DFT results

r2SCAN gives V11Ru (Immm) an abs. cross section per particle volume (small sphere in water, 400–700 nm) of 10 μm²/μm³ and an abs. cross section per particle volume (small sphere in water, 700–1350 nm) of 5.0 μm²/μm³.
r2SCAN gives UFe2Ge2 (I4/mmm) a CIELAB lightness L* of 74, an a* coordinate in CIELAB color space of -1, a CIELAB b* of 6 and a C* value in CIELAB color space of 6.
r2SCAN gives LaRh2Cu2B (Cmm2) a heat of formation of -0.5 eV/atom.
r2SCAN+rVV10 gives KTlPu2Cl8 (P2/m) an electron density-of-states effective mass of 7.7 m_e, an effective density of states in the conduction band at room temperature of 5.3e+20 cm^-3, an energy separation to the next conduction band of the same spin of 0.00 eV, a ΔE from CBM to opposite-spin CBM of 1.63 eV, an effective hole mass of 8.7 m_e and a valence band DOS mass of 5.2 m_e.
r2SCAN+rVV10 gives C6H8CuN10O2 (P2_1/c) a ΔE_hull of 230 meV/atom, a crystal binding energy relative to isolated atoms of 4.67 eV/atom and a mass density of 2.13 g/cc.
r2SCAN+U gives CaCuP2O7 (P-1) a net spin moment of 0.0 μB per atom.
r2SCAN predicts that TiPd4Al (C2/m) has an elastic constant C46 of -1.0 GPa.
r2SCAN+U+rVV10 gives KMo2Br11 (P-1) a V/N of 29 Å3/atom.